Computed values

crystal	case	theory	remark	magnitude of the potential step across it [V]	thickness between the outermost atomic planes [Å]
SnS-type monolayer of SiGeTe₂ (Si and Te above, Ge and Te below)	lowest form kept from a search in a 2×2 cell, on the polar form's lattice, space group Pm	r2SCAN+rVV10	not checked against measurements; only roughly relaxed, and may have returned to the polar or another known form	0.19	2.90